formula & symmetry & case & method & remark & result \\
\hline
SrAgCuGeS4 & I-4 & - & r2SCAN+rVV10 & - & shear modulus 22 GPa; modulus of elasticity in tension 59 GPa \\
Pd2CuGa & I4/mmm, tetragonal & - & DFT (r2SCAN) & - & shear modulus 60 GPa; modulus of elasticity in tension 160 GPa \\
ilmenite-type NiMnO3 & - & element: Ni, temperature: 1200, vacancies: 2 & PET-OMat, by classical dynamics & an upper limit & log10 Ni self-diffusivity (or upper limit) in MD simulations with a universal machine-learned force field at T = 1200 K and 2% Ni-site vacancy concentration -7.89 cm²/s \\
HfZr3Fe6Al2 & R3m & - & DFT (r2SCAN) & - & bulk modulus B_0 132 GPa \\
La2CeThN4 & P2/m, monoclinic & - & DFT (r2SCAN) & - & heat of formation -1.67 eV/atom \\
Ba2Al2Si2O8Te & R-3, rhombohedral & - & hybrid DFT (HSE06) & - & calculated bandgap energy 3.90 eV \\
Cs2CaZnCl6 & Fm-3m, cubic & - & a fit to the RPA's screening (on r2SCAN's bands) & - & inverse screening length 1.29 Å⁻¹ \\
Na5Y4Si4O17 & I-4 & - & hybrid DFT (HSE06) & - & calculated bandgap energy 2.77 eV \\